Relaxed structures from a DFT study of these cases:
- an O vacancy with added Cl near the interface of monoclinic HfO2(001) on amorphous SiO2
- an O vacancy near the interface of monoclinic HfO2(001) on amorphous SiO2

They can include metastable forms and reference structures, such as a clean host or a free molecule. Learned potentials proposed many of the starting structures, and made any amorphous part.

A periodic cell (Hf50O178Si39), relaxed in r2SCAN:
267
Lattice="11.4649 0 0 0.1224 11.5557 0 0 0 26.6217" pbc="T T T"
O 10.482 1.853 0.128
O 0.531 4.091 0.068
O 2.881 8.647 0.112
O 7.94 8.844 0.131
O 3.447 11.329 0.103
O 1.161 6.744 0.208
O 6.167 4.162 0.318
O 2.781 2.307 0.522
O 9.647 5.313 0.543
O 0.59 9.324 0.529
O 7.456 0.277 0.623
Hf 5.686 11.417 0.689
O 5.452 7.027 0.791
Hf 3.54 6.789 0.987
Hf 9.999 9.028 0.999
Hf 0.778 2.245 1.241
Hf 7.767 4.504 1.266
Hf 9.122 0.798 1.425
Hf 4.731 3.195 1.383
Hf 0.133 5.596 1.597
Hf 2.411 10.11 1.569
Hf 6.827 8.004 1.702
O 1.195 0.328 1.795
O 8.324 2.705 1.844
O 3.623 4.899 1.765
O 5.867 9.752 1.909
O 10.638 7.369 2.025
O 5.478 1.459 2.364
O 10.134 10.705 2.423
O 7.754 6.182 2.482
O 0.915 3.79 2.554
O 3.299 8.376 2.589
O 10.819 1.76 2.763
O 6.307 4.034 2.846
O 1.698 6.292 2.815
O 8.621 8.686 2.753
O 3.86 10.981 2.798
O 3.549 2.863 3.236
O 10.323 5.126 3.245
O 8.135 0.568 3.298
O 1.244 9.749 3.284
O 5.903 7.603 3.524
Hf 0.216 0.017 3.679
Hf 7.155 2.312 3.713
Hf 2.633 4.631 3.703
Hf 9.503 6.987 3.74
Hf 4.852 9.373 3.769
Hf 3.981 1.072 4.042
Hf 1.782 7.951 4.143
Hf 8.678 10.322 4.129
Hf 10.864 3.369 4.174
Hf 6.333 5.704 4.194
O 1.943 0.798 4.424
O 4.332 5.415 4.48
O 6.67 10.051 4.489
O 8.865 3.018 4.563
O 11.239 7.565 4.592
O 5.874 1.334 5.06
O 1.313 3.656 5.099
O 8.233 5.947 5.139
O 10.557 10.57 5.081
O 3.658 8.268 5.172
O 11.155 1.486 5.365
O 6.617 3.801 5.415
O 2.071 6.1 5.415
O 8.966 8.41 5.41
O 4.389 10.745 5.37
O 3.603 2.068 5.905
O 1.375 9.007 5.926
O 10.502 4.417 5.967
O 8.29 11.351 5.954
O 5.967 6.609 6.075
Hf 1.602 1.757 6.295
Hf 6.294 10.983 6.33
Hf 8.492 4.064 6.39
Hf 3.938 6.376 6.384
Hf 10.867 8.649 6.37
Hf 5.328 2.758 6.737
Hf 9.911 0.443 6.767
Hf 0.779 5.093 6.783
Hf 7.706 7.367 6.819
Hf 3.126 9.671 6.756
O 4.366 4.541 7.124
O 6.731 9.153 7.124
O 2.173 11.474 7.069
O 9.042 2.29 7.263
O 11.346 6.896 7.274
O 6.241 1.064 7.715
O 1.632 3.38 7.691
O 10.888 10.293 7.691
O 8.583 5.67 7.789
O 4.019 7.978 7.775
O 0.116 1.293 7.962
O 7.027 3.626 8.027
O 2.451 5.936 8.035
O 4.794 10.548 7.963
O 9.363 8.207 8.085
O 4.263 2.433 8.528
O 2.007 9.309 8.505
O 8.821 0.089 8.575
O 11.131 4.739 8.616
O 6.69 7.076 8.704
Hf 1.145 11.133 8.898
Hf 7.889 1.883 8.997
Hf 3.346 4.231 8.972
Hf 5.68 8.849 8.978
Hf 10.259 6.554 9.109
Hf 4.713 0.621 9.335
Hf 0.138 2.921 9.342
Hf 7.123 5.228 9.446
Hf 2.527 7.568 9.45
Hf 9.41 9.841 9.41
O 2.74 0.249 9.731
O 5.123 4.94 9.808
O 7.404 9.581 9.756
O 0.545 7.147 9.989
O 9.655 2.232 10.082
O 1.963 3.253 10.248
O 11.29 10.22 10.28
O 6.558 0.875 10.368
O 8.985 5.448 10.426
O 4.447 7.764 10.375
O 0.558 1.084 10.49
O 7.35 3.328 10.589
O 2.879 5.62 10.603
O 5.106 10.247 10.578
O 9.777 8.019 10.802
O 4.264 1.759 11.041
O 2.146 8.866 11.074
O 11.163 3.922 11.192
O 9.026 10.929 11.218
O 6.748 6.18 11.495
Hf 2.36 1.293 11.595
Hf 4.752 6.014 11.58
Hf 7.071 10.478 11.643
Hf 10.589 0.323 11.654
Hf 9.138 3.653 11.655
Hf 0.236 8.355 11.774
Hf 1.419 4.681 11.901
Hf 6.001 2.183 11.997
Hf 3.823 9.495 12.027
O 1.472 6.765 12.411
Hf 8.465 7.063 12.369
O 7.603 8.786 12.393
O 2.925 11.173 12.426
O 5.013 4.001 12.495
O 9.594 1.786 12.847
O 2.504 3.077 12.776
O 7.278 0.634 12.938
O 4.061 7.586 12.947
O 11.447 10.227 12.853
O 0.544 0.997 13.089
O 7.542 3.099 13.148
O 9.341 5.032 13.103
O 5.52 10.374 13.098
O 10.562 7.164 13.203
O 3.227 5.407 13.312
O 4.875 1.406 13.545
Si 3.736 3.851 13.501
O 0.434 4.772 13.606
Si 2.601 7.042 13.585
Si 8.213 1.73 13.722
O 2.026 8.744 13.786
Si 10.61 5.645 13.946
Si 0.415 11.298 14.083
Si 5.219 11.513 14.233
O 8.126 6.983 14.362
O 3.942 3.451 14.993
O 3.988 10.791 14.978
O 10.503 11.161 14.974
O 2.123 6.871 15.184
O 1.526 11.326 15.229
O 8.16 1.669 15.342
Si 1.591 8.416 15.364
O 6.142 0.114 15.459
O 10.463 5.475 15.551
O 11.49 8.751 15.57
O 8.886 9.176 15.654
Si 8.198 7.695 15.785
Si 10.317 9.844 15.93
Si 2.815 10.792 16.038
Si 6.853 1.294 16.281
O 6.715 7.832 16.391
O 2.445 9.264 16.447
O 5.928 2.619 16.495
Si 4.542 3.458 16.476
O 4.72 5.017 16.844
O 9.001 6.926 16.997
Si 10.255 5.92 17.088
O 3.067 0.129 17.306
O 3.387 2.78 17.37
O 10.464 10.3 17.462
O 0.117 6.703 17.619
O 4.516 7.617 17.613
O 7.19 0.706 17.752
Si 6.003 8.272 17.755
Si 4.144 6.066 17.937
O 6.187 9.868 17.87
O 2.563 5.908 18.115
Si 2.942 1.472 18.192
O 10.024 4.719 18.193
O 1.407 1.59 18.647
Si 7.025 10.97 18.716
Si 1.19 6.385 18.792
Si 10.107 10.501 19.021
O 6.59 7.675 19.159
O 8.493 10.48 19.223
O 4.902 5.65 19.303
O 3.972 1.387 19.414
O 10.652 0.331 19.512
Si 10.683 4.38 19.67
O 0.606 5.21 19.736
O 1.439 7.704 19.675
Si 0.324 1.429 19.84
O 10.998 2.825 19.936
O 10.798 9.309 19.879
O 6.057 11.267 19.982
Si 6.088 6.434 20.061
O 7.34 5.463 20.316
Si 0.775 8.904 20.504
O 1.828 10.146 20.455
Si 4.816 0.705 20.6
O 9.747 4.828 20.913
O 1.161 1.016 21.192
O 5.719 1.819 21.327
Si 8.283 5 21.542
O 5.45 6.861 21.501
O 3.674 0.018 21.559
Si 2.19 11.264 21.587
O 5.164 4.244 21.988
O 7.681 3.582 22.114
O 0.573 8.491 22.062
Si 6.165 3.01 22.299
Si 5.009 5.743 22.587
O 8.277 6.167 22.693
O 1.711 10.636 23.027
O 3.525 5.884 23.146
Si 0.755 9.35 23.421
O 5.98 2.4 23.8
O 5.989 5.843 23.873
Si 7.392 6.598 24.001
O 10.779 9.819 23.964
O 7.125 8.164 24.268
O 10.118 0.706 24.351
O 11.224 2.991 24.435
O 1.713 4.664 24.376
O 8.281 10.41 24.517
O 3.487 1.43 24.59
Si 3.217 5.178 24.583
O 1.349 8.427 24.608
O 10.718 5.515 24.771
Si 9.808 10.767 24.822
Si 4.783 2.412 24.869
O 4.157 3.89 24.913
Si 0.331 4.363 25.08
Si 11.078 1.619 25.229
O 8.149 6.021 25.318
Si 7.276 9.409 25.312
O 1.109 1.071 25.699
O 5.942 10.194 25.732
O 3.447 6.199 25.755
Si 9.689 6.225 25.791
Si 2.746 1.096 25.994
O 10.136 7.738 26.02
Si 1.381 8.229 26.207
O 5.217 1.832 26.343
O 9.976 10.771 26.441
